{"formula": "monoclinic ZrO2", "sg": "P21/c", "case": "carbon-germanium pair (C_O–Ge_Zr), ground-state configuration in each charge state", "xc": "r²SCAN", "remark": "not checked against measurements", "relaxation volume (charge +4, Fermi level at the valence band top) [Å³]": 4.2, "relaxation volume (charge +4, Fermi level at the conduction band bottom) [Å³]": 4.7, "slope of the formation energy with tensile biaxial strain in the (001) plane (charge +4, Fermi level at the valence band top) [meV/%]": -54, "slope of the formation energy with tensile strain under uniaxial stress along [100] (charge +4, Fermi level at the valence band top) [meV/%]": 41}
{"formula": "orthorhombic Si2N2O", "sg": "Cmc21", "case": "argon interstitial, lowest-energy state along the hop path", "xc": "HSE", "remark": "not checked against measurements", "relaxation volume (charge 0) [Å³]": 13.5}
{"formula": "MgO", "case": "rhenium-for-magnesium substitution, ground-state configuration in each charge state", "xc": "HSE", "remark": "not checked against measurements", "relaxation volume (charge +1, Fermi level at the valence band top) [Å³]": 3.5, "relaxation volume (charge +1, Fermi level at the conduction band bottom) [Å³]": 13.8}
{"formula": "wurtzite GaN", "sg": "P63mc", "case": "Mn on Ga's site next to S on N's site, in its lowest form at each charge", "xc": "r²SCAN", "remark": "the pair may not be bound; not checked against measurements", "relaxation volume (charge +2, Fermi level at the valence band top) [Å³]": 12.5, "relaxation volume (charge +2, Fermi level at the conduction band bottom) [Å³]": 23.9, "slope of the formation energy with tensile biaxial strain in the (001) plane (charge +2, Fermi level at the valence band top) [meV/%]": -346, "slope of the formation energy with tensile strain under uniaxial stress along [100] (charge +2, Fermi level at the valence band top, minimum over orientations) [meV/%]": -139, "slope of the formation energy with tensile strain under uniaxial stress along [100] (charge +2, Fermi level at the valence band top, maximum over orientations) [meV/%]": -74}
{"formula": "AlN", "case": "beryllium-carbon pair (Be_Al–C_N), ground-state configuration in each charge state", "xc": "HSE", "remark": "the pair may not be bound; not checked against measurements", "relaxation volume (charge -2, Fermi level at the valence band top) [Å³]": 1.0, "relaxation volume (charge -2, Fermi level at the conduction band bottom) [Å³]": -13.0, "slope of the formation energy with tensile biaxial strain in the (001) plane (charge -2, Fermi level at the valence band top) [meV/%]": -256, "slope of the formation energy with tensile strain under uniaxial stress along [100] (charge -2, Fermi level at the valence band top, minimum over orientations) [meV/%]": -92, "slope of the formation energy with tensile strain under uniaxial stress along [100] (charge -2, Fermi level at the valence band top, maximum over orientations) [meV/%]": -89}
{"formula": "cubic BAs", "sg": "F-43m", "case": "potassium interstitial, lowest-energy state along the hop path", "xc": "HSE", "remark": "not checked against measurements", "relaxation volume (charge +1, Fermi level at the valence band top) [Å³]": 30.5, "relaxation volume (charge +1, Fermi level at the conduction band bottom) [Å³]": 29.4}
{"formula": "rutile GeO2", "case": "sulfur interstitial, lowest-energy state along the hop path", "xc": "HSE", "remark": "a rival form or path lies close; not checked against measurements", "relaxation volume (charge 0) [Å³]": 22.9}
{"formula": "4H-SiC", "case": "chlorine-gallium pair (Cl_C–Ga_Si), ground-state configuration in each charge state", "xc": "r²SCAN", "remark": "not checked against measurements", "relaxation volume (charge +1, Fermi level at the valence band top) [Å³]": 14.8, "relaxation volume (charge +1, Fermi level at the conduction band bottom) [Å³]": 15.2, "slope of the formation energy with tensile biaxial strain in the (001) plane (charge +1, Fermi level at the valence band top) [meV/%]": -466, "slope of the formation energy with tensile strain under uniaxial stress along [100] (charge +1, Fermi level at the valence band top, minimum over orientations) [meV/%]": -194, "slope of the formation energy with tensile strain under uniaxial stress along [100] (charge +1, Fermi level at the valence band top, maximum over orientations) [meV/%]": -171}
{"formula": "CoSi2", "sg": "Fm-3m", "case": "added B atom, having taken the site of one Co, which it pushed off", "xc": "r²SCAN", "remark": "probably only metastable against splitting into two defects", "relaxation volume (192-site supercell) [Å³]": 0.9, "distance from the defect atom to the nearest Si atom [Å]": 2.26, "Bader charge of the B defect atom [e]": -1.27}
{"formula": "hexagonal TaN", "sg": "P-6m2", "case": "phosphorus hopping between interstitial positions, in its stable configuration P displaces N and occupies its site, at the highest-energy transition state for 3D diffusion, P coordinated by 2 N and 3 Ta", "xc": "r²SCAN", "remark": "rough, from a coarse k-mesh", "relaxation volume [Å³]": 23.4}
{"formula": "C", "sg": "Fd-3m", "case": "Fe on C's site, in its lowest form at each charge", "xc": "HSE", "relaxation volume (charge +1, Fermi level at the valence band top) [Å³]": 8.0, "relaxation volume (charge +1, Fermi level at the conduction band bottom) [Å³]": 8.8, "slope of the formation energy with tensile biaxial strain in the (001) plane (charge +1, Fermi level at the valence band top, minimum over orientations) [meV/%]": -428, "slope of the formation energy with tensile biaxial strain in the (001) plane (charge +1, Fermi level at the valence band top, maximum over orientations) [meV/%]": -378, "slope of the formation energy with tensile strain under uniaxial stress along [110] (charge +1, Fermi level at the valence band top, minimum over orientations) [meV/%]": -212, "slope of the formation energy with tensile strain under uniaxial stress along [110] (charge +1, Fermi level at the valence band top, maximum over orientations) [meV/%]": -187}
{"formula": "bixbyite Y2O3", "case": "scandium-for-yttrium substitution, ground-state configuration in each charge state", "xc": "r²SCAN", "remark": "not checked against measurements", "relaxation volume (charge -1, Fermi level at the valence band top) [Å³]": -4.6, "relaxation volume (charge -1, Fermi level at the conduction band bottom) [Å³]": -9.0}
{"formula": "bixbyite In2O3", "sg": "Ia-3", "case": "F on O's site next to Zn on In's site, in its lowest form at each charge", "xc": "HSE", "remark": "not checked against measurements", "relaxation volume (charge +1, Fermi level at the valence band top) [Å³]": -2.3, "relaxation volume (charge +1, Fermi level at the conduction band bottom) [Å³]": 3.7}
{"formula": "monoclinic HfO2", "sg": "P21/c", "case": "La on Hf's site next to W on Hf's site, in its lowest form at each charge", "xc": "r²SCAN", "remark": "not checked against measurements", "relaxation volume (charge 0) [Å³]": 8.9}
{"formula": "hexagonal NbSi2", "sg": "P6222", "case": "B at a vacancy trap on the Si sublattice, B coordination: 7 Si + 5 Nb", "xc": "r²SCAN", "remark": "rough, from a coarse k-mesh", "relaxation volume [Å³]": -5.7}
{"formula": "hexagonal NbN", "sg": "P-6m2", "case": "oxygen hopping between interstitial positions, at the highest-energy transition state for diffusion along [001], O coordinated by 3 N and 6 Nb", "xc": "r²SCAN", "remark": "rough, from a coarse k-mesh", "relaxation volume [Å³]": 7.7}